Within PET-OMat-S (machine-learned potential), orthorhombic MgZn₂SeTe₂ in #44 (strained +2.25% in shear between [100] and [010]) is found to have a strain energy of 0.569 meV per atom and a shear stress τ of 0.273 GPa.
Sb2SnSe5 in P1 (-0.8% biaxial strain in the (001) plane) was studied in HSE06+D3(BJ), where its calculated E_g^dir equals 2.260 eV.
Within DFT-LDA, monoclinic TiAg₂Al₃ in #6 is found to have a DOS within ~0.2 eV of E_F of 0.376 states/eV per atom.
triclinic Mg₂ZnCd₃O₆ in #1 was studied in DFT (PBEsol), where its electron effective mass equals 0.16 mₑ.
monoclinic CsKLi₂O₂ in #8 was studied in N12, where its electron effective mass equals 0.47 mₑ.
Within SevenNet-0 (machine-learned potential), LaZnAs in P3m1 (remark: without LO-TO splitting) is found to have a highest Γ-point phonon frequency of 186 cm^-1.
Within r2SCAN meta-GGA, fergusonite lanthanum orthoniobate (+1.6% strain applied along the [001] axis) is found to have a lowest Γ-point phonon frequency excluding acoustic modes (imaginary reported as negative) of 90.48 cm^-1, an average high-frequency dielectric constant of 4.354 and a polarization-averaged long-wavelength refractive index of 2.087. Experimentally, unstrained LaNbO4 (C2/c) has a refractive index of 2.087 (at 589 nm, least principal value).
rhombohedral Nb₂V₃Fe in #166 ((0001) biaxial strain, ε = -3%) was studied in HSE06 hybrid DFT, where its average volume per atom equals 13.8 Å3/atom.
Within DFT (PBEsol), Mg3Hf4Zr2 in P-1 (at 2 GPa) is found to have a calculated band gap of 0.00 eV.
Within DFT (PBEsol), triclinic Ca₂AsP₃N₈ in #1 (remark: doubtful) is found to have a m_h* (harmonic average over directions) of 1.197 mₑ.
CoCrO3 in R-3 was studied in DFT (PBEsol), where its Hill-averaged shear modulus G_H equals 125.8 GPa, its VRH-averaged elastic modulus E equals 324.7 GPa, its ν_H equals 0.291, its polycrystalline longitudinal sound velocity equals 8.470 km/s, its speed of sound (shear waves, polycrystal) equals 4.600 km/s and its elastic-constant Debye temperature T_D equals 737.9 K.
hexagonal ZrW₂C in #194 was studied in DFT (PBEsol) (remark: without LO-TO splitting), where its highest Γ-point phonon frequency equals 672 cm^-1.
WTe2 in R3m was studied in evGW0@r2SCAN, where its calculated band gap equals 1.28 eV. In experiments on WTe2 (1T', 6-layer polytype), the band gap is 0.06 eV (quantum spin Hall monolayer on bilayer graphene/6H-SiC, ARPES).
BaScGeF in P4/nmm was studied in DFT (PBEsol), where its K_0 equals 44 GPa.
tetragonal GdIr₂Ga₂ in #139 (-1% strain applied along the [001] axis) was studied in r2SCAN meta-GGA, where its net magnetization equals 1.45 μB per atom.
trigonal BaMgPH in #156 was studied in mBEEF, where its E_f equals -0.93 eV per atom.